Calculated properties

Compound & Space group & Functional & Calculated minimum vertical gap between the valence and conduction bands [eV] \\
\hline
KCl$_{5}$ (potassium chloride) & #2 & HSE06 hybrid DFT & 3.23 \\